First-principles data

Calculations on trigonal BN2Sc (11-20) [P3m1, no. 156] (4.6 Å film) with HSE06 yield a calculated E_g of 2.22 eV.
With r2SCAN, we obtain for the point defect P_Te in tetragonal Ga2MgTe4 [I-4, no. 82] (1 in 20) an a-axis lattice constant of 6.181 angstrom, a unit-cell parameter c of 11.76 angstrom, an average distance from the dopant site to its 3 nearest neighbors of 2.388 angstrom and a lattice volume change on a per-atom basis of -1.826 %.